According to r2SCAN, K2CdThS4 (P2/m, no. 10) has a hole effective mass mh* harmonically averaged over directions of 0.847 m0 and a highest zone-center phonon frequency of the computed cell of 297.4 cm-1.

At the GAM level, GaAlTeS (P3m1, no. 156) (remark: doubtful) shows a hole effective mass mh* harmonically averaged over directions of 0.268 m0.

At the HISS level, Mg2Hg2S2SeTe (Cm, no. 8) (remark: doubtful) shows a hole effective mass mh* harmonically averaged over directions of 0.466 m0.

At the PBEsol level, LiScC (F-43m, no. 216) shows a hole effective mass mh* harmonically averaged over directions of 0.905 m0, a G_Hill of 68.07 GPa, a Hill Young's modulus EH of 169.7 GPa, an elastic tensor component C11 of 260.3 GPa and an elastic tensor component C12 of 37.30 GPa.

According to N12, Sn2Bi2Te2S3 (Cm, no. 8) has a hole effective mass mh* harmonically averaged over directions of 0.262 m0.

At the rMS-RPBEl level, Ca4SbCl5 (Immm) (remark: doubtful) shows a hole effective mass mh* harmonically averaged over directions of 0.622 m0.

According to LDA, rock salt LiCl has a hole effective mass mh* harmonically averaged over directions of 1.180 m0, a G_Hill of 27.78 GPa, a Hill Young's modulus EH of 67.99 GPa, an elastic tensor component C11 of 76.99 GPa and an elastic tensor component C12 of 23.06 GPa. In experiments on it, the shear modulus is 19.26 GPa (rock salt, 295 K, Hill average of single-crystal constants, ultrasonic pulse), the Young's modulus is 47.97 GPa (NaCl structure, polycrystal, 298 K, Voigt-Reuss-Hill average of single-crystal constants, from single-crystal elastic constants), the C11 is 49.27 GPa (single crystal, 295 K) and the C12 is 23.1 GPa (single crystal, 295 K).

According to LDA, C2MgN2S2 (P21/c, no. 14) (remark: doubtful) has a hole effective mass mh* harmonically averaged over directions of 2.275 m0.

At the r2SCAN level, PbSi4C5 (I-4m2) (remark: doubtful) shows a hole effective mass mh* harmonically averaged over directions of 0.556 m0.

At the r²SCAN+SOC level, Fr2CdH4 (I4/mmm, no. 139) (remark: doubtful) shows a hole effective mass mh* harmonically averaged over directions of 1.358 m0.

According to r2SCAN, FrYS2 (P63/mmc, no. 194) has a hole effective mass mh* harmonically averaged over directions of 0.751 m0.

At the r²SCAN+D4 level, NaLi4NBr2 (R-3m, no. 166) shows a hole effective mass mh* harmonically averaged over directions of 1.129 m0.

At the PBEsol level, CuAlBr4 (I-4, no. 82) (remark: doubtful) shows a hole effective mass mh* harmonically averaged over directions of 3.253 m0.

At the optB88-vdW level, SbNS (P21/c, no. 14) shows a hole effective mass mh* harmonically averaged over directions of 0.443 m0.

At the r²SCAN+D3(BJ) level, GaZn2SbSO5 (P1, no. 1) shows a hole effective mass mh* harmonically averaged over directions of 0.962 m0.

At the r2SCAN level, IrPTe (P213, no. 198) shows a hole effective mass mh* harmonically averaged over directions of 0.349 m0, a G_Hill of 114.0 GPa, a Hill Young's modulus EH of 278.9 GPa, an elastic tensor component C11 of 366.1 GPa and an elastic tensor component C12 of 69.55 GPa.

According to v2-sregTM, Sc2CF2 (P-3m1, no. 164) (remark: doubtful) has a hole effective mass mh* harmonically averaged over directions of 1.042 m0.

At the r²SCAN+D3(BJ)-ATM level, CdHg2Zn2Te5 (R3m) shows a hole effective mass mh* harmonically averaged over directions of 0.110 m0.

According to r2SCAN, Si3CO8 (C2, no. 5) has a hole effective mass mh* harmonically averaged over directions of 2.183 m0, a G_Hill of 54.38 GPa, a Hill Young's modulus EH of 110.2 GPa, a highest zone-center phonon frequency of the computed cell of 1198 cm-1, an alloy formation enthalpy from the P41212 parent compounds SiO2 and CO2 of 35.67 meV/atom and a Poisson's ratio (Voigt–Reuss–Hill average) of 0.014.

At the optB88-vdW level, Ba3Ca4O7 (Immm) shows a hole effective mass mh* harmonically averaged over directions of 0.878 m0.

According to PBEsol, Cd2BeSSe2 (P3m1, no. 156) has a hole effective mass mh* harmonically averaged over directions of 0.294 m0, a G_Hill of 19.62 GPa, a Hill Young's modulus EH of 53.05 GPa, an elastic tensor component C11 of 82.56 GPa and an elastic tensor component C12 of 41.81 GPa.

At the r2SCAN level, K2CdThTeS3 (Pm, no. 6) shows a hole effective mass mh* harmonically averaged over directions of 0.580 m0, a highest zone-center phonon frequency of the computed cell of 277.8 cm-1 and an alloy formation enthalpy from the P2/m parent compounds K2CdThTe4 and K2CdThS4 of -9.203 meV/atom.

According to TM, MgZnSi2As4 (I-4, no. 82) has a hole effective mass mh* harmonically averaged over directions of 0.217 m0.

At the r2SCAN level, PbCaS2 (R-3m, no. 166) shows a hole effective mass mh* harmonically averaged over directions of 0.347 m0.